compound, symmetry, functional, volume [Å^3/atom]
VI2, Pbcn, r2SCAN+rVV10, 30.8